DFT results

Au2 Co1 Sc3 in P4/mmm, neutral gold on the scandium site (AuSc) (14-fold site), 24 atoms per supercell
functional: HSE06 hybrid DFT
electronic density of states near the Fermi level (within about 0.4 eV): 0.397 states/eV per atom
spin polarization near the Fermi level: 17.15 %
net spin magnetic moment per cell: 1.735 μB
maximum site-projected spin moment: 1.650 μB

Au15 Pt1 in P-6m2, zinc at the gold position (ZnAu) (site 2 of 5), 2.22% Zn-doped
functional: DFT (PBEsol)
electronic density of states near the Fermi level (within about 0.4 eV): 0.314 states/eV per atom

Hf2 N4 Nb1 Zr1 in Pmm2, molybdenum at the niobium position (MoNb), 1 out of 4
functional: r2SCAN+SOC
electronic density of states near the Fermi level (within about 0.4 eV): 0.324 states/eV per atom

Co1 Mn4 Ni15 in P4/mmm, copper at the manganese position (CuMn) (site 1 of 2), 12.5% Cu-doped
functional: r2SCAN+rVV10
electronic density of states near the Fermi level (within about 0.4 eV): 0.728 states/eV per atom
spin polarization near the Fermi level: -50.50 %
net spin magnetic moment per cell: 49.89 μB
maximum site-projected spin moment: 3.652 μB

Mn in P63/mmc, nickel substitutional (NiMn) (site 1 of 2), 4.17% Ni-doped
functional: TM
remark: doubtful: the average over energy may be far from the value at the Fermi level itself, and can even change the other way
electronic density of states near the Fermi level (within about 0.4 eV): 1.352 states/eV per atom

Ca2 Ge4 Pt3 Zr1 in P-4m2
functional: r2SCAN meta-GGA
electronic density of states near the Fermi level (within about 0.4 eV): 0.417 states/eV per atom

Ga6 In1 N2 P2 Sb3 in Cm
functional: MVS
electronic density of states near the Fermi level (within about 0.4 eV): 0.086 states/eV per atom

In1 Nb15 in Pm-3m
functional: optB88-vdW
electronic density of states near the Fermi level (within about 0.4 eV): 1.112 states/eV per atom